Calculated properties

DFT-r2SCAN run on TlLiCa3O4 in Cm finished: density = 4.428 g/cm³, nearest-neighbor distance averaged over all atoms = 2.165 angstrom, lattice parameter along the a axis = 12.32 angstrom, b-axis lattice constant = 3.821 angstrom, cell parameter along the c axis = 8.752 angstrom, β angle of the conventional unit cell = 133.9 °
DFT-r2SCAN run on Mg3Cu3In intermetallic in R-3m, rhombohedral finished: density = 5.139 g/cm³, nearest-neighbor distance averaged over all atoms = 2.702 angstrom, lattice parameter along the a axis = 8.816 angstrom, cell parameter along the c axis = 5.450 angstrom, mean Cu-site bond distance (CN = 8) = 2.708 angstrom
DFT-r2SCAN run on Ca2MgTeS2 in C2/c, monoclinic finished: density = 3.349 g/cm³, nearest-neighbor distance averaged over all atoms = 2.781 angstrom, lattice parameter along the a axis = 7.173 angstrom, b-axis lattice constant = 12.27 angstrom, cell parameter along the c axis = 7.139 angstrom, β angle of the conventional unit cell = 110.8 °
DFT-r2SCAN run on BeCd2ZnSe4 in R3m finished: density = 5.263 g/cm³, nearest-neighbor distance averaged over all atoms = 2.439 angstrom, lattice parameter along the a axis = 4.063 angstrom, cell parameter along the c axis = 40.73 angstrom, mean Be-site bond distance (CN = 4) = 2.375 angstrom
DFT-HSE06 run on ordered SrBr0.75Cl1.25 in Pm, monoclinic finished: density = 3.245 g/cm³, nearest-neighbor distance averaged over all atoms = 2.975 angstrom, lattice parameter along the a axis = 7.543 angstrom, b-axis lattice constant = 4.669 angstrom, cell parameter along the c axis = 11.15 angstrom, β angle of the conventional unit cell = 90.34 °
DFT-r2SCAN run on BaSr2HfSn2O9 in P3m1 finished: density = 6.999 g/cm³, nearest-neighbor distance averaged over all atoms = 2.204 angstrom, lattice parameter along the a axis = 5.802 angstrom, cell parameter along the c axis = 7.100 angstrom, mean Hf-site bond distance (CN = 6) = 2.061 angstrom
DFT-r2SCAN run on vanadium silicide (VSi) in P213, cubic finished: density = 5.013 g/cm³, nearest-neighbor distance averaged over all atoms = 2.378 angstrom, lattice parameter along the a axis = 4.713 angstrom, mean V-site bond distance (CN = 13) = 2.697 angstrom
DFT-r2SCAN run on gold calcium bismuth antimonide (Au2Ca2BiSb) in P-4m2, tetragonal finished: density = 8.370 g/cm³, nearest-neighbor distance averaged over all atoms = 2.949 angstrom, average distance from Bi to its 4 nearest neighbors = 2.995 angstrom, average distance from Sb to its 4 nearest neighbors = 2.925 angstrom
DFT-r2SCAN run on Sr2MgTeO6 in C2/m, monoclinic finished: density = 5.646 g/cm³, nearest-neighbor distance averaged over all atoms = 2.063 angstrom, lattice parameter along the a axis = 9.693 angstrom, b-axis lattice constant = 5.597 angstrom, cell parameter along the c axis = 5.630 angstrom, β angle of the conventional unit cell = 125.4 °
DFT-r2SCAN run on Ni2CuGa intermetallic in I4/mmm, tetragonal finished: density = 9.196 g/cm³, nearest-neighbor distance averaged over all atoms = 2.475 angstrom, lattice parameter along the a axis = 3.729 angstrom, cell parameter along the c axis = 6.510 angstrom, mean Ga-site bond distance (CN = 12) = 2.529 angstrom
DFT-PBEsol run on ordered TiS1.75Te0.25 in R3m, rhombohedral finished: density = 3.863 g/cm³, nearest-neighbor distance averaged over all atoms = 2.413 angstrom, lattice parameter along the a axis = 6.987 angstrom, cell parameter along the c axis = 16.58 angstrom, first-shell ⟨d⟩ at the Ti site = 2.405 angstrom
DFT-r2SCAN run on WRu in P42/mmc finished: density = 15.72 g/cm³, nearest-neighbor distance averaged over all atoms = 2.525 angstrom, lattice parameter along the a axis = 4.970 angstrom, cell parameter along the c axis = 4.873 angstrom, mean Ru-site bond distance (CN = 14) = 2.866 angstrom
DFT-r2SCAN run on NbAu5 intermetallic in Cmmm, orthorhombic finished: density = 16.90 g/cm³, nearest-neighbor distance averaged over all atoms = 2.808 angstrom, lattice parameter along the a axis = 4.393 angstrom, b-axis lattice constant = 11.98 angstrom, cell parameter along the c axis = 4.024 angstrom, mean Nb-site bond distance (CN = 12) = 2.910 angstrom
DFT-HSE06 run on Li3SbSe2Te2 in Cmm2, orthorhombic finished: density = 3.237 g/cm³, nearest-neighbor distance averaged over all atoms = 2.588 angstrom, lattice parameter along the a axis = 8.880 angstrom, b-axis lattice constant = 9.730 angstrom, cell parameter along the c axis = 6.599 angstrom, mean Sb-site bond distance (CN = 4) = 2.583 angstrom
DFT-r2SCAN run on MgLaY intermetallic in I4mm, tetragonal finished: density = 4.444 g/cm³, nearest-neighbor distance averaged over all atoms = 3.378 angstrom, lattice parameter along the a axis = 5.396 angstrom, cell parameter along the c axis = 25.89 angstrom, average distance from La to its 12 nearest neighbors = 3.654 angstrom, average distance from Y to its 12 nearest neighbors = 3.584 angstrom
DFT-r2SCAN run on In2Ga2AlN5 in I-4m2 finished: density = 6.086 g/cm³, nearest-neighbor distance averaged over all atoms = 1.985 angstrom, lattice parameter along the a axis = 3.288 angstrom, cell parameter along the c axis = 23.53 angstrom, mean N-site bond distance (CN = 4) = 2.026 angstrom
DFT-PBEsol run on potassium lanthanum yttrium telluride (K3LaY2Te6) in C2/m, monoclinic finished: density = 4.683 g/cm³, nearest-neighbor distance averaged over all atoms = 3.179 angstrom, lattice parameter along the a axis = 7.784 angstrom, b-axis lattice constant = 13.49 angstrom, cell parameter along the c axis = 8.511 angstrom, β angle of the conventional unit cell = 107.8 °
DFT-r2SCAN run on NbRuZn2 intermetallic in P4/mmm, tetragonal finished: density = 9.136 g/cm³, nearest-neighbor distance averaged over all atoms = 2.633 angstrom, lattice parameter along the a axis = 3.723 angstrom, cell parameter along the c axis = 4.258 angstrom, mean Zn-site bond distance (CN = 12) = 2.763 angstrom
DFT-r2SCAN run on Ga2Al2As3Bi in R3m, rhombohedral finished: density = 5.220 g/cm³, nearest-neighbor distance averaged over all atoms = 2.488 angstrom, lattice parameter along the a axis = 4.125 angstrom, cell parameter along the c axis = 40.63 angstrom, mean Bi-site bond distance (CN = 4) = 2.657 angstrom
DFT-r2SCAN run on Na2LuScSeS3 in Pm, monoclinic finished: density = 4.245 g/cm³, nearest-neighbor distance averaged over all atoms = 2.699 angstrom, lattice parameter along the a axis = 6.694 angstrom, b-axis lattice constant = 3.865 angstrom, cell parameter along the c axis = 7.039 angstrom, β angle of the conventional unit cell = 108.7 °
r2SCAN+D3(BJ) run on ZnSe2C2O6F6 in R-3, rhombohedral finished: density = 3.209 g/cm³, nearest-neighbor distance averaged over all atoms = 1.513 angstrom, lattice parameter along the a axis = 5.074 angstrom, cell parameter along the c axis = 31.84 angstrom, average distance from Se to its 3 nearest neighbors = 1.631 angstrom
DFT-r2SCAN run on PbSi7C8 in R3m, rhombohedral finished: density = 4.629 g/cm³, nearest-neighbor distance averaged over all atoms = 1.896 angstrom, lattice parameter along the a axis = 3.153 angstrom, cell parameter along the c axis = 62.49 angstrom, mean Pb-site bond distance (CN = 4) = 2.163 angstrom
DFT-r2SCAN run on Zr6RhNi intermetallic in Pm-3, cubic finished: density = 7.471 g/cm³, nearest-neighbor distance averaged over all atoms = 2.756 angstrom, lattice parameter along the a axis = 5.401 angstrom, mean Zr-site bond distance (CN = 14) = 3.139 angstrom
DFT-r2SCAN run on NbIr3 intermetallic in Pm-3m, cubic, +1% [110] uniaxial strain finished: density = 18.65 g/cm³, nearest-neighbor distance averaged over all atoms = 2.755 angstrom, min. Ir–1NN distance = 2.755 angstrom, distance from iridium to the furthest atom in its first coordination sphere = 2.785 angstrom, average strain perpendicular to the loading direction = -0.219 %; vs measured: unstrained NbIr3 (L12, Pm-3m): density 18.8 g/cm³